Calculated properties

## C₁₆H₁₃N₃O₅ in P2₁
r2SCAN + SOC results
spin-splitting energy ΔE (VB): 0.00 meV
spin splitting of the conduction band: 0.00 meV

## YCsSe₂ in P6₃/mmc
r2SCAN + SOC results
spin-splitting energy ΔE (VB): 0.00 meV
linear-in-k valence-band spin-splitting parameter: 0.00 eV Å
spin splitting of the conduction band: 0.00 meV
conduction-band spin-splitting constant α: 0.00 eV Å

## KVO₃ (potassium metavanadate) in Pbcm
r2SCAN + SOC results
spin-splitting energy ΔE (VB): 0.00 meV
linear-in-k valence-band spin-splitting parameter: 0.00 eV Å
spin splitting of the conduction band: 0.00 meV
conduction-band spin-splitting constant α: 0.00 eV Å

## B3N3H3F3 in R-3c
r2SCAN + SOC results
spin-splitting energy ΔE (VB): 0.00 meV
linear-in-k valence-band spin-splitting parameter: 0.00 eV Å
spin splitting of the conduction band: 0.00 meV
conduction-band spin-splitting constant α: 0.00 eV Å

## AlHg₂AgS₄ in I4̄2m
r2SCAN + SOC results
spin-splitting energy ΔE (VB): 47 meV
spin splitting of the conduction band: 0.00 meV
conduction-band spin-splitting constant α: 0.10 eV Å

## C12H10HgSe2 in P21/c
r2SCAN + SOC results
spin-splitting energy ΔE (VB): 0.00 meV
linear-in-k valence-band spin-splitting parameter: 0.00 eV Å
spin splitting of the conduction band: 0.00 meV
conduction-band spin-splitting constant α: 0.00 eV Å

## Ag₂Te₄O₁₁ in P1̄
r2SCAN + SOC results
spin-splitting energy ΔE (VB): 0.00 meV
linear-in-k valence-band spin-splitting parameter: 0.00 eV Å
spin splitting of the conduction band: 0.00 meV
conduction-band spin-splitting constant α: 0.00 eV Å

## PtRb₂SeS in Imm2
r2SCAN + SOC results
spin-splitting energy ΔE (VB): 5 meV
spin splitting of the conduction band: 90 meV

## CuRb₃Se₂ in R3̄c
r2SCAN + SOC results
spin-splitting energy ΔE (VB): 0.00 meV
linear-in-k valence-band spin-splitting parameter: 0.00 eV Å
spin splitting of the conduction band: 0.00 meV
conduction-band spin-splitting constant α: 0.00 eV Å

## PtLi₂Na₂O₄ in C2/m
r2SCAN + SOC results
spin-splitting energy ΔE (VB): 0.00 meV
linear-in-k valence-band spin-splitting parameter: 0.00 eV Å
spin splitting of the conduction band: 0.00 meV
conduction-band spin-splitting constant α: 0.00 eV Å

## TiLaF₇ in P2₁/c
r2SCAN + SOC results
spin-splitting energy ΔE (VB): 0.00 meV
linear-in-k valence-band spin-splitting parameter: 0.00 eV Å
spin splitting of the conduction band: 0.00 meV
conduction-band spin-splitting constant α: 0.00 eV Å

## C₆H₃B₃F₉K₃ in P1̄
r2SCAN + SOC results
spin-splitting energy ΔE (VB): 0.00 meV
linear-in-k valence-band spin-splitting parameter: 0.00 eV Å
spin splitting of the conduction band: 0.00 meV
conduction-band spin-splitting constant α: 0.00 eV Å

## C₁₆H₁₀FNOS in P1̄
r2SCAN + SOC results
spin-splitting energy ΔE (VB): 0.00 meV
linear-in-k valence-band spin-splitting parameter: 0.00 eV Å
spin splitting of the conduction band: 0.00 meV
conduction-band spin-splitting constant α: 0.00 eV Å

## CaSnO₃ (calcium stannate) in R3̄c
r2SCAN + SOC results
spin-splitting energy ΔE (VB): 0.00 meV
linear-in-k valence-band spin-splitting parameter: 0.00 eV Å
spin splitting of the conduction band: 0.00 meV
conduction-band spin-splitting constant α: 0.00 eV Å

## C₈HF₇N₂ in P3₂
r2SCAN + SOC results
spin-splitting energy ΔE (VB): 0.00 meV
spin splitting of the conduction band: 0.00 meV

## Rb₂B₁₀O₁₄(OH)₄·H₂O in P1̄
r2SCAN + SOC results
spin-splitting energy ΔE (VB): 0.00 meV
linear-in-k valence-band spin-splitting parameter: 0.00 eV Å
spin splitting of the conduction band: 0.00 meV
conduction-band spin-splitting constant α: 0.00 eV Å

## CaSiN₂ (calcium silicon nitride) in Pna2₁
r2SCAN + SOC results
spin-splitting energy ΔE (VB): 0.00 meV
spin splitting of the conduction band: 6 meV

## PbCdSe₂O₈ in R3̄
r2SCAN + SOC results
spin-splitting energy ΔE (VB): 0.00 meV
linear-in-k valence-band spin-splitting parameter: 0.00 eV Å
spin splitting of the conduction band: 0.00 meV
conduction-band spin-splitting constant α: 0.00 eV Å

## C₄H₁₆In₂N₂S₇Sb₂ in C2/c
r2SCAN + SOC results
spin-splitting energy ΔE (VB): 0.00 meV
linear-in-k valence-band spin-splitting parameter: 0.00 eV Å
spin splitting of the conduction band: 0.00 meV
conduction-band spin-splitting constant α: 0.00 eV Å

## La3ScO6 in R-3
r2SCAN + SOC results
spin-splitting energy ΔE (VB): 0.00 meV
linear-in-k valence-band spin-splitting parameter: 0.00 eV Å
spin splitting of the conduction band: 0.00 meV
conduction-band spin-splitting constant α: 0.00 eV Å

## C₁₁H₈ClN₃O in P1̄
r2SCAN + SOC results
spin-splitting energy ΔE (VB): 0.00 meV
linear-in-k valence-band spin-splitting parameter: 0.00 eV Å
spin splitting of the conduction band: 0.00 meV
conduction-band spin-splitting constant α: 0.00 eV Å

## C₁₃H₁₆ClN₃O₂S in P1̄
r2SCAN + SOC results
spin-splitting energy ΔE (VB): 0.00 meV
linear-in-k valence-band spin-splitting parameter: 0.00 eV Å
spin splitting of the conduction band: 0.00 meV
conduction-band spin-splitting constant α: 0.00 eV Å

## NbCuK₂S₄ in Fddd
r2SCAN + SOC results
spin-splitting energy ΔE (VB): 0.00 meV
linear-in-k valence-band spin-splitting parameter: 0.00 eV Å
spin splitting of the conduction band: 0.00 meV
conduction-band spin-splitting constant α: 0.00 eV Å

## CeAg3F7 in Cm
r2SCAN + SOC results
spin-splitting energy ΔE (VB): 33 meV
spin splitting of the conduction band: 4 meV